Simulation summary

Calculations on YAsO3 (space group R3m, no. 160) with DFT (LDA) yield an effective mass of electrons of 0.94 m₀. With HISS, we obtain for PoCl (space group C2/m, no. 12) ((001) biaxial strain, ε = +2.25%) a theoretical minimum vertical band gap of 1.208 eV. With HISS+SOC, we obtain for ordered Sn0.125Ge0.625Si0.25 (space group Cmm2, no. 35) (+4.5% biaxial strain parallel to (001), zero out-of-plane strain) (remark: doubtful) a theoretical energy band gap of 0.3 eV. With PET-OMat-S+D3(BJ) (machine-learned potential), we obtain for InAl2Se3 (space group C2/m, no. 12) an atomic volume of 26 Å^3/atom. Calculations on HfYB4 (space group Pmmm, no. 47) with DFT (LDA) yield a lowest zone-center optical phonon frequency (negative if imaginary) of 185.8 cm-1. Calculations on In4RhCu (space group I422, no. 97) with MACE-MPA-0 (machine-learned potential) yield an elastic tensor component C44 of 26.97 GPa, a polycrystalline Poisson's ratio ν (Hill average) of 0.319, a polycrystalline longitudinal elastic wave velocity vl of 3.641 km s⁻¹, a shear sound speed (polycrystalline) of 1.877 km s⁻¹ and a Debye temperature from elastic constants of 230.8 K. With DFT-PBEsol, we obtain for IrRu2 (space group I4/mmm) an atomic volume of 14 Å^3/atom. Calculations on Ir2Ni (space group P-3m1) (-2% uniaxial strain along [11-20]) with DFT-PBEsol (remark: without LO-TO splitting) yield a highest optical phonon frequency at Γ of 268 cm-1. Calculations on TaHfSi (space group Fmmm, no. 69) with DFT (LDA) yield a ΔHf of -0.7 eV/atom. Calculations on CuSb2 (space group Pnnm, no. 58) with DFT (LDA) yield a theoretical energy band gap of 0.0 eV. With DFT-PBEsol, we obtain for ordered Ga0.4Sc0.6N (space group R3m, no. 160) (cell parameters taken from Ga2Al3N5) a lowest zone-center optical phonon frequency (negative if imaginary) of -52.40 cm-1, a direction-averaged optical dielectric constant of 6.745, an isotropically averaged refractive index n(λ → ∞) of 2.597 and a signed birefringence (nε − nω) of -0.040. With HSE06+D3(BJ), we obtain for Hg2Ga2Se3Te (space group R3m, no. 160) an atomic volume of 28 Å^3/atom. Calculations on Sr2MgIn3 (space group Cm, no. 8) with DFT (LDA) (remark: doubtful: it includes the strain energy of another functional's geometry) yield a ΔHf of -0.5 eV/atom. With hybrid DFT (HSE06), we obtain for Ca4Cu (space group Pm-3m, no. 221) a density of states N(E) averaged over approximately EF ± 0.2 eV of 0.823 states/eV per atom. Calculations on Ta2Co (space group I4/mcm, no. 140) with PET-OMat-S (machine-learned potential) yield a ΔHf of -0.2 eV/atom. Calculations on Ti4IrPt3Ge4 (space group P-43m, no. 215) with MN12-L yield a density of states N(E) averaged over approximately EF ± 0.4 eV of 0.682 states/eV per atom. With BEEF-vdW, we obtain for VCrNi8 (space group P4/m) (remark: doubtful: the average over energy may be far from the value at the Fermi level itself, and can even change the other way) a density of states N(E) averaged over approximately EF ± 0.2 eV of 1.378 states/eV per atom. Calculations on Pd3B (space group P6_322, no. 182) with vdW-DF-cx yield a ΔHf of -0.2 eV/atom. Calculations on TaAl2W6Ti3 (space group Imm2, no. 44) with EAM (force field) (remark: doubtful: it relaxed to a cell whose proportions differ from the given one's by over 8%) yield a shear modulus (VRH average) of 80.58 GPa, an aggregate Young's modulus Y (VRH) of 213.6 GPa, a maximum phonon frequency at Γ (simulation cell) of 318.2 cm-1, a mixing enthalpy with respect to Imm2 TaW2Ti and Imm2 AlW2Ti of 9.489 meV/atom, a polycrystalline Poisson's ratio ν (Hill average) of 0.325 and a polycrystalline longitudinal elastic wave velocity vl of 5.056 km s⁻¹. With DFT (r2SCAN), we obtain for TiNi2Si (space group Fm-3m, no. 225) a density of states N(E) averaged over approximately EF ± 0.2 eV of 0.578 states/eV per atom and a mean Fermi velocity ⟨vF⟩ of 3.216 10⁵ m/s. With hybrid DFT (HSE06), we obtain for TiNbTa4 (space group F-43m, no. 216) a ΔHf of 0.2 eV/atom. With DFT-PBEsol, we obtain for LuIr4Au (space group F-43m, no. 216) (cell parameters taken from LuNi4Au) a density of states N(E) averaged over approximately EF ± 0.2 eV of 0.848 states/eV per atom. Calculations on Cd2Mg2STe3 (space group Amm2, no. 38) with DFT-PBEsol yield an atomic volume of 31 Å^3/atom. With rVV10, we obtain for SbNS (space group P2_1/c, no. 14) an atomic volume of 31 Å^3/atom.